Calculated properties

With mBEEF, we obtain for bromoform (CHBr₃) in P6₃ (remark: doubtful) a conduction-band effective mass of 2.23 m_e. Calculations on C₂₄H₁₆ in P2₁ (pressurized to 8 GPa) with r2SCAN+D3(BJ) (remark: doubtful: the cell isn't fully relaxed) yield a conduction-band effective mass of 0.92 m_e. Calculations on Cd₅ZnSTe₅ in P3m1 with PBEsol yield a conduction-band effective mass of 0.06 m_e. With r2SCAN, we obtain for K₅Br₄I in C2/m a conduction-band effective mass of 0.38 m_e. With HSE06, we obtain for magnesium aluminium oxide spinel in Fd3̄m ((110) biaxial strain, ε_∥ = -1.5%, ε_⊥ = 0) a conduction-band effective mass of 0.39 m_e. With rev-vdW-DF2, we obtain for W₄S₆TeSe in P1 a conduction-band effective mass of 0.57 m_e. Calculations on K₅LiSbAs in R3m with PBEsol yield a conduction-band effective mass of 0.13 m_e. With PBEsol, we obtain for Sr₂SiO₄ (distrontium silicate) in I4/mmm a conduction-band effective mass of 0.52 m_e. Calculations on C₆H₅FN₂ in P1̄ (pressurized to 4.5 GPa) with HSE06+D3(BJ) (remark: doubtful) yield a conduction-band effective mass of 3.55 m_e. Calculations on 1:2 ordered perovskite barium magnesium tantalum oxide with MS2 yield a conduction-band effective mass of 0.71 m_e. Calculations on MgSnF6 in P312 with MGGAC yield a conduction-band effective mass of 0.63 m_e. With LAK, we obtain for Bi6O8Se in R-3 a conduction-band effective mass of 0.52 m_e. With HISS, we obtain for C₁₅H₁₅N₃O₂ in P1̄ (pressurized to 3 GPa) a conduction-band effective mass of 2.03 m_e. With rVV10, we obtain for rock-salt aluminium nitride (uniaxial [001] strain of +0.75%) a conduction-band effective mass of 0.38 m_e. Calculations on Pb₃Mg₂S₅ in C2/m with r2SCAN yield a conduction-band effective mass of 0.27 m_e. Calculations on Cd2BiPO6 in Cmc21 with r2SCAN (remark: doubtful) yield a conduction-band effective mass of 1.12 m_e.